Calculated properties

r2SCAN+SOC run on La6C2BiSb [No. 225] finished: atomic volume = 28.2 Å3/atom
DFT-PBEsol run on AgCuNiSn [No. 166] finished: bulk modulus K = 139 GPa